compound & space group & system & functional & computed electronic band gap [eV] \\
\hline
ZrPt$_{7}$ & Fm$\bar{3}$m & -3% uniaxial strain along [111] & DFT-PBEsol & 0.00 \\